First-principles data

| Formula | Symmetry | Case | Method | Remark | Computed band gap [eV] |
|---|---|---|---|---|---|
| MgNiO3 | No. 148 | - | hybrid DFT (HSE06) | - | 3.11 |
| Hf2(CN2)F6 | Cmmm | start: r²SCAN | GW (G₀W₀@r²SCAN) | - | 6.41 |
| Ca2TiO4 | No. 139 | - | B3LYP | - | 3.74 |
| TmAuTe2 | No. 164 | - | hybrid DFT (HSE06) | 4f levels left out | 0.50 |